{"formula": "LiK2CsCl4", "sg": "Cmmm", "xc": "HSE06", "volume [Å³/atom]": 30.2}